Simulation summary

Within GGA-PBE, CoAgCu₂ intermetallic [C2/m, monoclinic] (+2% equibiaxial strain in (001)) is found to have a density of electronic states g(E) within roughly 0.2 eV on either side of the Fermi level of 0.885 states/eV per atom, a mean Fermi velocity ⟨v_F⟩ of 2.850 10⁵ m/s, a spin polarization around the Fermi energy of -63.07 %, a maximum spin magnetic moment on a single atom of 1.605 μB, a total energy per atom referenced to zero strain of 4.405 meV/atom and an avg. in-plane stress (+ = tension) of 2.773 GPa.
face-centered cubic Cd was studied in r²SCAN, where its density of electronic states g(E) within roughly 0.2 eV on either side of the Fermi level equals 0.350 states/eV per atom, its elastic constant C11 equals 80.13 GPa, its elastic constant C12 equals 41.52 GPa and its elastic constant C44 equals -4.57 GPa.
As1 Ga1 In1 Sb1 [R3m, rhombohedral] (uniaxial strain ∥ [0001]: -2%) was studied in GGA-PBEsol, where its density of electronic states g(E) within roughly 0.2 eV on either side of the Fermi level equals 0.102 states/eV per atom, its total energy per atom referenced to zero strain equals 3.010 meV/atom and its uniaxial stress (+ tensile, − compressive) equals -1.692 GPa.
Sc₃LaB (scandium lanthanum boride) [Pm-3m, cubic] (keeping the Sc₃LaN lattice) was studied in GGA-PBE, where its density of electronic states g(E) within roughly 0.2 eV on either side of the Fermi level equals 1.221 states/eV per atom.